CIn₂N (#166), neutral V_C, 28-atom cell by GGA-PBE → density of states within about 0.4 eV of the Fermi level 0.320 states/eV per atom
AsCaFe₂P (#107), neutral V_P, 25-atom cell, from the pure elements by LDA (remark: doubtful: it includes the strain energy of another functional's geometry) → formation energy 4.67 eV
HfO₄W (#65) by GGA-PBEsol (remark: without LO-TO splitting) → highest zone-center phonon frequency 739 cm⁻¹
diiron arsenide (#129), (001) face, 5.8 Å film by GGA-PBEsol → mean distance to the nearest neighbour 2.452 Å, distance between the film's outermost nuclei 3.508 Å, shortest distance between two atoms 2.427 Å
GeSi (#8), neutral Siᵢ, 36-atom cell by GGA-PBE → largest shift of a host atom 0.161 Å
Hg₂SeTe (#115) by r²SCAN → energy of mixing from HgTe and HgSe in the F-43m structure 11.12 meV/atom
Zr3CN2 (P-3m1), neutral Zr vacancy (next to 3 C and 3 N), 24-atom cell by GGA-PBE → density of states within about 0.4 eV of the Fermi level 0.182 states/eV per atom
CoFeNi (#44), (010) face, 7.0 Å film by GGA-PBEsol → work function 4.75 eV
Al₅InN₆ (#8), Pb_Al (site 4 of 5), 1 in 10 by LDA → substitution energy 5.82 eV
δ′-dititanium nitride (#141), (001) face, 11.0 Å film by GGA-PBEsol → work function 3.59 eV
PZT 50/50 (#160) by GGA-PBEsol → lattice constant a 5.707 Å, lattice constant c 14.17 Å, density 8.097 g/cm³, mean distance to the nearest neighbour 2.057 Å, mean distance from Pb to its 3 nearest neighbours 2.474 Å
titanium monoxide, thin (112̄0)-oriented layer, about 8 Å thick by GGA-PBEsol → lattice constant a 2.796 Å, lattice constant b 4.833 Å, mean distance to the nearest neighbour 2.068 Å, height between the outermost atoms 6.807 Å
Cd₂ClP (#156), (112̄0) face, 6.5 Å film by PBE+D3(BJ) → ionization potential 5.38 eV
Cu (Fm-3m) by LDA (remark: doubtful) → density of states within about 0.4 eV of the Fermi level 0.288 states/eV per atom
CGeMgS (#25) by PET-MAD-S 1.6 (machine-learned potential) → volume 16.8 Å³ per atom
LaRu₂Si₂ (#139), Ni_Si, 1 in 10 by GGA-PBE → density of states within about 0.4 eV of the Fermi level 0.598 states/eV per atom